First-principles data

## amorphous indium gallium oxide with an atomic In:Ga ratio of 1:5, Ga atom (bonded to 4 O; 3.10 Å from the defect) at an O vacancy (charge +2; the missing O was bonded to 2 In and 2 Ga; nearest metals Ga at 1.7 Å, Ga at 2.2 Å, In at 2.5 Å, In at 2.9 Å and Ga at 3.1 Å)
LAK on r2SCAN geometries results
remark: such values missed their lab check; a learned potential made the glass; includes a lasting rearrangement of the glass; the sign means little, as η is near 1
⁷¹Ga QCC (C_Q): -32.7 MHz

## am-Ga$_{2}$O$_{3}$, Ga atom (bonded to 4 O at 1.83 to 1.87 Å), pristine structure from quench run 5
LAK on r2SCAN geometries results
remark: such values missed their lab check; a learned potential made the glass
⁷¹Ga QCC (C_Q): -18.4 MHz

## amorphous 1:4:1 indium-gallium-zinc oxide, Ga atom (bonded to 4 O at 1.81 to 1.85 Å), pristine structure from quench run 8
r2SCAN with semicore states results
remark: such values missed their lab check; a learned potential made the glass
⁷¹Ga QCC (C_Q): 15.0 MHz

## amorphous gallium zinc oxide with an atomic Ga:Zn ratio of 5:1, Ga atom (bonded to 4 O; 2.32 Å from the defect) at interstitial H (charge +1; as a hydroxyl; nearest metals Ga at 2.3 Å, Ga at 2.4 Å, Ga at 2.7 Å, Ga at 2.9 Å and Ga at 3.0 Å)
HSE06 on r2SCAN geometries results
remark: such values missed their lab check; a learned potential made the glass
⁷¹Ga QCC (C_Q): 19.4 MHz